Simulation summary

Crystal & Symmetry & System & Method & Remark & Defect formation energy [eV] \\
\hline
trigonal Ta$_{2}$Mo$_{3}$CrC$_{6}$ & P3m1 & neutral molybdenum vacancy (site 2 of 3), 48-atom supercell, referenced to the pure elements & DFT-HSE06 & doubtful: it includes the strain energy of another functional's geometry & 6.60 \\
triclinic SbGaTe$_{3}$ & P-1 & neutral antimony antisite on the tellurium site (site 2 of 3), 30-atom supercell, referenced to the pure elements & rVV10 & - & 0.72 \\
Ga4BAs5 & R3m & neutral B vacancy, 40-atom cell, from the pure elements & DFT-PBEsol & doubtful & 0.12 \\
TiSnS4 & P-3m1 & neutral Ti-on-Sn antisite, 36-atom cell, from the pure elements & r2SCAN+D3(BJ) & - & -2.46 \\
tetragonal TaW$_{2}$Mo$_{4}$ & I4mm & neutral tantalum antisite on the tungsten site (8-fold site), 35-atom supercell, referenced to the pure elements & r2SCAN+SOC & - & -0.55 \\
Ga8PAs4Sb3 & R3m & neutral Sb vacancy (site 2 of 3), 48-atom cell, from the pure elements & DFT-PBEsol & doubtful & 1.99 \\
triclinic Ba$_{3}$Sr$_{3}$Ca$_{8}$ & P-1 & neutral strontium antisite on the calcium site (next to 4 Ba, 6 Ca and 2 Sr), 28-atom supercell, referenced to the pure elements & PET-OMAD-S (machine-learned potential) & - & 0.01 \\
tetragonal SrRhAuGa$_{2}$ & P4/nmm & neutral strontium vacancy, 30-atom supercell, referenced to the pure elements & r2SCAN+SOC & doubtful: it includes the strain energy of another functional's geometry & 3.80 \\